Calculated properties

- GeSi2O6 (C2): hybrid DFT (HSE06) computed electronic band gap 6.75 eV
- monoclinic Hf₃ZrTi₂N₆ (C2/m): DFT (LDA) (remark: doubtful: it includes the strain energy of another functional's geometry) formation energy from the elements -2.11 eV per atom
- monoclinic Cd₄TeSeS₂ (Cm): SevenNet-l3i5 (machine-learned potential) bulk modulus B0 46 GPa
- InNbO4 (P2/c), +1.8% shear strain between [001] and [010]: DFT-PBE conduction-band effective mass 1.14 m0
- tetragonal HfZrO₄ (P4̄m2), +3% axial strain along [110] at fixed cross-section: HSE06@PBE computed electronic band gap 5.94 eV
- trigonal SnSTe (P3m1), +2% uniaxial deformation along [0001]: DFT (r2SCAN) density of states within about 0.4 eV of the Fermi energy 0.268 states/eV per atom
- beta-HgS (F4̄3m), keeping the CdS lattice: PET-OMat-S (machine-learned potential) isotropic shear modulus μ (Hill approximation) 17.58 GPa, aggregate Young's modulus Y (VRH) 47.91 GPa, elastic tensor component C11 70.70 GPa, elastic tensor component C12 51.88 GPa, elastic tensor component C44 26.69 GPa, Poisson's ratio (Voigt–Reuss–Hill average) 0.363; vs experimental value: unstrained HgS (cubic, F-43m): C12 62.2 GPa, C44 26.4 GPa; unstrained HgS (β, F-43m): C11 81.3 GPa (300 K)
- GaAl2As3 (Imm2): DFT-PBE (remark: doubtful) conduction-band effective mass 0.09 m0
- orthorhombic CoCuAl (Fmmm): DFT-PBEsol net magnetic moment μ 0.37 μB/atom
- orthorhombic RhPtO₄ (Cmmm), +0.75% uniaxial deformation along [010]: DFT (LDA) (remark: doubtful: the average over energy may be far from the value at the Fermi level itself, and can even change the other way) density of states within about 0.2 eV of the Fermi energy 0.667 states/eV per atom
- trigonal Hf₄VTa₅Si₆ (P3): PET-OMAD-S (machine-learned potential) isotropic shear modulus μ (Hill approximation) 79.90 GPa, aggregate Young's modulus Y (VRH) 207.4 GPa, elastic tensor component C11 305.2 GPa, elastic tensor component C12 147.2 GPa, elastic tensor component C13 74.86 GPa, elastic tensor component C33 338.9 GPa
- orthorhombic Tl₂Ba₂CuO₆ (Cmce), -2.4% (001) biaxial strain: PBE+D3 density of states within about 0.4 eV of the Fermi energy 0.155 states/eV per atom, strain energy 9.023 meV per atom, mean in-plane stress σ∥ (positive = tensile) -3.787 GPa
- InGa2Al3N6 (Cm): DFT-PBEsol cell volume per atom 11.5 Å3/atom
- cubic AuCd (Pm3̄m), keeping the AuZn lattice: DFT-PBEsol (remark: doubtful) mean Fermi speed 15.92 10⁵ m/s
- InAl2GaS6 (R3), +1.2% biaxial strain in the (11-20) plane: DFT (LDA) orientationally averaged effective hole mass (harmonic average) 0.608 m0, strain energy 2.525 meV per atom, mean in-plane stress σ∥ (positive = tensile) 1.969 GPa
- rhombohedral Al₇P₂As₅ (R3m): PET-MAD-S 1.6 (machine-learned potential) lowest zone-center optical phonon frequency (negative if imaginary) 42.38 1/cm